DFT results

- the reaction SiH3N(CH3)2* → N(CH3)2* + SiH3* on Si-terminated C54-TiSi2(111) precovered with 4.4 CH3CH(CH3)O per nm², 1.36 nm² cell: harmonic transition-state theory on rev-vdW-DF2 (remark: this method missed its lab check on clean surfaces' barriers; the layer has a lower arrangement that the search missed; the surface itself rearranges; counts from the reactant's rearranged layer; the top may be too high, as its layer is in a higher form than the reactant's; the search may have missed a lower arrangement of the layer; may be too fast, as any rise to the separated fragments isn't counted) log10 of the reactive uptake coefficient at 300 °C, excluding site blocking by the layer -30.5
- dissociation of adsorbed CH3CH2OH into adsorbed CH2CH2OH and H on PF3-precovered Rh(111) (3.0 PF3 per nm²), in-plane cell area 1.01 nm²: harmonic transition-state theory on RPBE//rev-vdW-DF2 (remark: any barrier to entering the layer is left out) log10 of the reactive uptake coefficient at 300 °C, excluding site blocking by the layer -13.1